{"compound": "InGaZnO4 in the amorphous state", "system": "In atom (bonded to 5 O; to 6 O without the defect; 2.41 Å from the defect) at an O vacancy holding one H (charge +1; as H on metal; the missing O was bonded to 2 In and 2 Zn; nearest metals Zn at 1.9 Å, In at 2.0 Å, In at 2.4 Å, Zn at 2.5 Å and Zn at 3.8 Å)", "method": "LAK on r2SCAN geometries", "remark": "such values missed their lab check, which had only other elements; a learned potential made the glass; the sign means little, as η is near 1", "quadrupole coupling C_Q of ¹¹⁵In [MHz]": -239}